Computed values

[DD-r2SCAN] sinoite (N2OSi2), vacant silicon site (Va(Si)), μ_tot(q = -3) = 1 μB, μ_tot(q = -4) = 0 μB (remark: an unsure charge correction; such values missed their lab check): vertical photoluminescence energy for electron capture at charge -3 = 1.50 eV, vertical optical ionization energy, electron to the conduction band, initial charge state -4 = 3.63 eV, vertical emission energy for radiative capture of a hole by the defect in charge state -4 = 4.42 eV, vertical optical ionization energy, hole to the valence band, initial charge state -3 = 6.55 eV
[transition-state theory on r2SCAN+rVV10] amorphous TiO2 with 4.1 OH per nm², reaction MoCl5 → MoCl4* + Cl* at a full inhibitor layer of 3-hexyne (bound by hexyne + H* → C6H11*; 2.7 per nm²), less one molecule per cell,, 1.46 nm² cell, gas at 10 Pa (remark: not checked against measurements; an unconfirmed saddle; one patch of a glass that a learned potential made; the product can fall back, so it assumes a further step that takes 1 s; with estimated vibrations): lg(r_net / s⁻¹) per site, competing pathways excluded, T = 250 °C = -2.2, lg(r_net / s⁻¹) per site, competing pathways excluded, T = 400 °C = -4.0, lg(r_net / s⁻¹) per site, competing pathways excluded, T = 550 °C = -5.8
[r²SCAN] β-N4Si3, vacancy-assisted diffusion of substitutional oxygen on nitrogen sites, path: the lowest for long-range travel along one line, charge +2 (remark: a rival form or path lies close; the pair may not be bound; not checked against measurements): lowest eigenvalue of the saddle-point elastic dipole tensor relative to the orientation-averaged ground state (positive for lattice expansion) = -6.3 eV, intermediate principal component of the activation elastic dipole, saddle point minus orientation-averaged ground state (positive if it expands the crystal) = 3.1 eV, largest eigenvalue of ΔPij = Pij(saddle) − ⟨Pij(ground state)⟩ averaged over orientations (positive for lattice expansion) = 18.7 eV
[ωB97M(2)//PBE0-D3(BJ)] the gas-phase reaction MoO2I2 + H2 → MoO2HI + HI (remark: not checked against measurements): ΔrH(298 K) = 136.6 kJ/mol
[r²SCAN] excess Cs atom in non-crystalline Al2O3, EF at midgap (remark: not checked against measurements; a learned potential made the glass): ground-state charge state = 1 e
[rev-vdW-DF2//r2SCAN+rVV10] bare Si(001)-2×1 surface, reaction Si3H8(g) → Si3H7* + H* (dissociative adsorption) at the two atoms of one dimer (bare Si and bare Si), 2.36 nm² simulation cell (remark: not checked against measurements): E_ads of the unreacted molecule (negative = bound) = -0.78 eV, reaction energy relative to the separated reactants = -2.45 eV
[r2SCAN+rVV10] threefold-coordinated Si with back bonds to one Ge, one O and one Si near the interface of HfO2/SiO2 on Si-strained Si0.75Ge0.25(001), 0.6 Å into the Si0.75Ge0.25 from interface 1, the upper (001) face of Si0.75Ge0.25 against SiO2, total charge 0, reaction: Si• + H2 → Si-H + H (remark: one path at one site in one model; the released atom ends up bonded, not free; the same calculation in HSE06 missed its lab check): activation barrier in the forward direction = 0.80 eV
[PBEsol on HSE06 geometries] monoclinic ZrO2 (P21/c), Cu on Zr's site, charge 0, spin 1/2, about C1 symmetry, nucleus: Cu with 4 O at 1.81 to 1.89 Å, part of the defect, 3.07 Å from the atom with the most spin (remark: transition-metal guests' couplings missed their lab check): Fermi contact contribution to the ⁶³Cu hyperfine coupling = -0.32 MHz, ⁶³Cu anisotropic hyperfine constant b (A∥ = a + 2b) = 2.25 MHz
[r2SCAN+rVV10//rev-vdW-DF2] the reaction WOF4* + AlH2* → WOF3* + AlH2F* on W(110) (remark: the same calculation in rev-vdW-DF2 missed its lab check): activation energy relative to the separately adsorbed reactants = 0.33 eV
[LAK + defect scattering theory] Al (Fm-3m), La on Al's site: Δρ0/c in the dilute limit = 6.54 μΩ cm per at.%
[optB88-vdW//rev-vdW-DF2] the reaction AlH3I* + Cu* → AlH2I* + CuH* on Cu(111) (remark: this method puts whole depositions too far uphill; a bond is so stretched that an adsorbate may be little more than its pieces): ΔrE for separately adsorbed species = 0.02 eV
[HSE06] 4H-CSi, pair made of a fluorine interstitial and phosphorus incorporated on the silicon sublattice (F(i)–P(Si)), lowest-energy configuration for each charge state (remark: the pair may not be bound; not checked against measurements): Ω_rel for q = +2 with EF at the valence-band maximum = 7.6 Å³, trace of the relaxation volume tensor for q = +2, EF at the CBM = 8.3 Å³, strain derivative of the defect formation energy, dE_f/dε, for biaxial tension in the (001) plane, q = +2, EF at the VBM = -64 meV/%, dE_f/dε for uniaxial stress ∥ [100] (ε > 0 in tension, q = +2, EF = E_VBM, min. over orientations) = -27 meV/%, max. dE_f/dε over orientations (uniaxial stress ∥ [100], tensile ε > 0, q = +2, EF = E_VBM) = -24 meV/%
[B2GP-PLYP-D3(BJ)//ωB97X-D3(BJ)] process CHF2CF2CH2F(g) + e⁻ → CHF2CF2CH2⁺(g, rearranged) + F(g) + 2e⁻, parent molecule: 1,1,2,2,3-pentafluoropropane (remark: this method's mean absolute error is over its lab check's limit): reaction threshold energy from thermochemistry at 0 K = 12.53 eV
[r2SCAN+rVV10] t-phase ZrO2 (P42/nmc) with 6.25% Ga (cation-site basis) and 1.56% compensating O vacancies (O-site basis), in-plane lattice fixed to the polar phase's (111) plane at +1% biaxial strain, most stable orientation of this phase, one Zr30Ga2O63 special quasirandom structure: average volume per cation = 33.77 Å³, mean in-plane stress (tensile positive) = 2.6 GPa
[LAK on r2SCAN geometries] InGaZnO4 (amorphous, low density, 5.53 g/cm³), Zn atom (bonded to 5 O; 3.47 Å from the defect) at an O vacancy holding two H (charge +2; as one H on metal and a hydroxyl; the missing O was bonded to 2 In and 1 Zn; nearest metals In at 2.1 Å, In at 2.1 Å, Zn at 2.6 Å, Zn at 3.6 Å and Zn at 3.6 Å) (remark: such values missed their lab check; a learned potential made the glass): ⁶⁷Zn quadrupolar coupling constant C_Q = 14.7 MHz
[r2SCAN+rVV10] methylated amorphous SiO2 with 2.8 Si-CH3/nm² and 1.4 OH/nm² (model of SiOCH), reaction O-H* + Ru(EtCp)2 → O-Ru(EtCp)* + EtCpH (Ru(EtCp)2 = bis(ethylcyclopentadienyl)ruthenium) at a full inhibitor layer of butyltrihydroxysilane (bound by Si(nBu)(OH)3 → SiC4H11O3* + H*; 2.8 per nm²), less one molecule per cell,, 1.45 nm² periodic slab model (remark: not checked against measurements; one patch of a glass that a learned potential made; the slab may have a lower form): transition-state energy relative to the separated reactants = 1.85 eV, activation energy Ea referenced to the adsorbed state = 2.75 eV, change in transition-state energy due to the inhibitor (inhibited − uninhibited, most favorable site on each) = 0.67 eV, adsorbed-product state energy with respect to the isolated reactants = 0.98 eV, reaction energy from the separated reactants to the separated products = 2.06 eV
[transition-state theory on HSE06-D3(BJ)//r2SCAN+rVV10] amorphous Al2O3 with 7.2 OH per nm², diethylzinc adsorbed, 1.11 nm² cell (remark: not checked against measurements; one patch of a glass that a learned potential made; the slab has a lower form): activation energy of non-dissociative desorption at 250 °C (Arrhenius) = 1.06 eV, log10 of the molecular desorption rate constant in s⁻¹ at 150 °C = 4.7, log10 of the molecular desorption rate constant in s⁻¹ at 250 °C = 7.1, log10 of the molecular desorption rate constant in s⁻¹ at 350 °C = 8.7, log10 of the molecular desorption rate constant in s⁻¹ at 450 °C = 9.9
[B2GP-PLYP-D3(BJ)//ωB97X-D3(BJ)] electron-attachment-induced fragmentation of vapor-phase (SiH3)2O into SiH2(OSiH3)⁻ and neutral H (remark: not checked against measurements): reaction threshold energy from thermochemistry at 0 K = 2.52 eV
[r2SCAN+rVV10//rev-vdW-DF2] the reaction TaHCp2* → TaH(Cp)* + (Cp)* on Si-terminated TaSi2(10-12) (remark: the same calculation in rev-vdW-DF2 missed its lab check; the barrier may be far too high, as the path may not begin at the reactant's lowest pose): ETS − EIS, with the adsorbed reactant as initial state = 0.94 eV
[RPBE//rev-vdW-DF2] AlF3 adsorbed on the (110) facet of Al3Ti with Al as the terminating layer (remark: the same calculation in rev-vdW-DF2 missed its lab check on binding energies): free energy of adsorption with harmonic vibrational contributions at 200 °C and 10 Pa = -0.32 eV, free energy of adsorption with harmonic vibrational contributions at 300 °C and 10 Pa = -0.06 eV, free energy of adsorption with harmonic vibrational contributions at 400 °C and 10 Pa = 0.19 eV
[ωB97M-V/SMD//B3LYP-D4] fourth intermediate in the aqueous cleavage of the Si-N bond of Si(OSiH3)2(NH2)-NHSiH3 (a cluster model of silicon oxynitride) by water (helped by H3PO4), 3 further explicit waters, etchant at 1 mol/L, associative path; at this point: adduct: Si-N Wiberg bond order (bond to the leaving group) = 0.44, IAO partial charge of the central Si = 1.77 e, IAO charge q(N) of the leaving atom = -0.91 e
[HSE06] Ti substituting for Zr in free-standing monolayer 1T-ZrS2 (remark: such sites, shapes and spins missed their lab check): N_↑ − N_↓ (q = -1) = 1 μ_B, Ti–S bond length to the nearest neighbor (q = -1) = 2.49 Å, net Bader charge of Ti in the -1 charge state = 1.77 e
[HSE06] Cu4NaSb2 (#166), r2SCAN-relaxed structure: Fermi velocity averaged over the Fermi surface = 10.1 ×10⁵ m/s
[HSE06 on r2SCAN+rVV10 geometries] P21/c HfO2 with 6.25% of the cations replaced by Al, charge-balanced by O vacancies at 1.56% site concentration, in-plane lattice fixed to the polar phase's (001) plane at -1% biaxial strain, most stable orientation of this phase, one Hf30Al2O63 special quasirandom structure (remark: not checked against measurements): E_HOMO − E_HOMO(polar Pca2_1 film), anion-aligned = -0.07 eV, conduction band edge relative to that of the polar Pca21 film, with levels aligned at the anions = 0.20 eV
[HISS + transition-state theory with r2SCAN prefactors] O-site vacancy in 1:5 In:Ga amorphous oxide (cation atomic ratio), simulation cell of 180 atoms, sample ID 2 (remark: a learned potential made the glass; not checked against measurements): Ea(D) of the defect (q = +2, 100–400 °C) = 1.56 eV, common logarithm of the pre-exponential diffusion constant D₀ in cm² s⁻¹, charge state +2, 100 to 400 °C = -2.1
[HISS] near-interface oxygen vacancy in a-SiO2/a-InGaZnO4, structural model 2, 2.1 Å from interface 2 in a-InGaZnO4, coordinated by 1 Ga, 2 In and 1 Zn (remark: one site in one model; one charge is only metastable; the glass itself may hold the carrier; not converged with the cell's size; a lower structure may be missing; the same calculation in HSE06 missed its lab check): (+2/0) charge transition level above the VBM of amorphous InGaZnO4 = 4.12 eV
[r²SCAN] tetragonal (P42/nmc) ZrO2 with Gd on 6.25% of the cation sites and compensating vacancies on 1.56% of the O sites, clamped to the polar phase's (111) plane at +1% biaxial strain, in its own lowest orientation, one quasi-random Zr30Gd2O63 cell (remark: not checked against measurements; the tetragonal cell has distorted in this method): shortest axis of the pseudocubic unit cell = 5.130 Å, intermediate pseudocubic lattice parameter = 5.137 Å, longest pseudocubic axis = 5.247 Å
[CCSD(T)//ωB97X-D3(BJ)] the gas-phase dissociative ionization e⁻ + SnFBr3 → SnFBr2⁺ + Br + 2 e⁻ (remark: not checked against measurements): reaction threshold energy from thermochemistry at 0 K = 11.67 eV
[PBEsol] Cd-substituted polar orthorhombic HfO2 with Cd on 6.25% of cation sites and 3.12% of the O sites vacant to compensate it, no applied stress, random alloy modelled by one Hf30Cd2O62 SQS, single-domain, axis convention: 1 the longest axis, 3 parallel to P on the fluorite-referenced branch (remark: not checked against measurements): d33 = -1.5 pm/V, d31 = -1.8 pm/V, d32 = -2.4 pm/V, d15 = -1.7 pm/V, d24 = 6.8 pm/V, d33,f with in-plane substrate clamping, along c = -2.94 pm/V
[a collision-limit estimate on PBE0-D3(BJ) with Lindemann falloff] gas-phase reaction Al(hfac)I2 → AlI2 + hfac, hfac: hexafluoroacetylacetonate (remark: not checked against measurements): common logarithm of an upper bound to k in s⁻¹ at 300 °C, N2 bath gas at 100 Pa = -26.9
[RPBE//rev-vdW-DF2] Ti(CH3CH(CH2)CH3)I3 adsorbed on Al-terminated γ-TiAl(110) (remark: the same calculation in rev-vdW-DF2 missed its lab check): reaction energy to form it from solid titanium and gaseous CH4, HI and H2 = -0.79 eV
[PBEsol] Ru2Si (#62), substitutional Si on the Ru sublattice paired with a single Ru vacancy (remark: the same calculation in r2SCAN missed its lab check on diffusion in compounds; a lower path may exist): migration barrier along the a axis = 1.67 eV, activation energy for diffusion along a (formation + migration), stoichiometric crystal at 300 °C = 4.07 eV, activation energy for migration along [010] = 1.48 eV, activation energy for diffusion along b (formation + migration), stoichiometric crystal at 300 °C = 3.89 eV, activation energy for b-axis migration, measured from the lowest-lying metastable configuration on the path = 1.20 eV, migration barrier along c = 1.67 eV